formula; symmetry; case; theory; remark; result
V3NbO8; Cm; -; HSE06; -; V/N 12.1 Å3/atom
Cu6Ca2P5; I4/mmm; -; r²SCAN; -; V/N 14.9 Å3/atom
Ba4SbAsO; I4mm; -; HSE06; -; theoretical smallest direct gap 1.23 eV
(110)-oriented GaAg2BO4 surface; I-4; -; r²SCAN; -; surface formation energy 0.96 J m⁻²
alpha-V2Cu3O8; P-1; -; r²SCAN+U; -; E_f -1.64 eV/atom
Co2Lu2Cl; P6_3/mmc; -; GGA-PBEsol; -; "modulus of rigidity 18 GPa; Young modulus 49 GPa"
(221)-oriented AlZrCo2 surface; Fm-3m; -; r²SCAN; -; surface formation energy 2.49 J m⁻²
AlMg2Sm3; P4/mmm; -; r²SCAN; -; compression modulus 47 GPa
rock-salt GaN; Fm-3m; -; r²SCAN; -; zinc-blende relative energy ΔE_ZB -468 meV/atom
(110)-oriented Ag2CaO4 surface; I4_1/a; -; r²SCAN; -; surface formation energy 1.35 J m⁻²
Ni4La3Si4; Immm; -; r²SCAN; -; "energy release (−ΔE) on reactive uptake of N2 5.01 eV per molecule; gravimetric N2 uptake in the first step 3.7 %"
Sc4V2O9; P-3c1; -; r²SCANh; -; theoretical band gap 1.90 eV
monoclinic BiLaOS2; -; -; G0W0 from HSE06 with spin-orbit coupling; -; "E_inv (G0W0, negative for inverted bands) 0.98 eV; G0W0 class margin 0.98 eV"
LaYO3; Ibca; (101) surface; r²SCAN; -; surface formation energy 1.07 J m⁻²
Heusler ScCu2In; Fm-3m; -; r²SCAN+rVV10; -; E_f -0.36 eV/atom
Cu2HgSiSeS3; Cm; (110) surface; r²SCAN; -; surface formation energy 0.42 J m⁻²
CuSrSeF; P4/nmm; -; r²SCAN; -; E_f -2.26 eV/atom
Cu2MgSnTe4; I-4; -; r²SCAN+rVV10; -; E_f -0.35 eV/atom
Co3MnO8; P63mc; -; r²SCAN+U; -; "modulus of rigidity 90 GPa; Young modulus 228 GPa"
(11-21)-oriented InIrEr surface; P-62m; -; r²SCAN; -; surface formation energy 1.23 J m⁻²
Ga2Ti; I4_1/amd; -; PBEsol+DMFT at 600 K with a fixed double counting, paramagnetic; -; "gap in the paramagnetic DMFT spectral function 0.0 eV; mass renormalisation factor within DMFT 1.16; electronic specific heat coefficient γ per formula unit from dynamical mean-field theory 2.4 mJ/(mol K²); instantaneous local moment (DFT+DMFT) 1.641 Bohr magnetons; long-lived local magnetic moment (DMFT) 0.08 Bohr magnetons"
VIn2Se4; P-3m1; -; the RPA on the spins' coupling (on r²SCAN+U's orbitals); too small to rank the orders; RPA energy difference ΔE = E(AFM) − E(FM) 0.0 meV per magnetic atom
(112)-oriented AlZnSbTe surface; Pmm2; -; r²SCAN+rVV10; -; surface formation energy 0.58 J m⁻²
BiAlB2O6; R-3; -; r²SCAN; the crystal is unstable; ΔE for O2 release 4.34 eV per molecule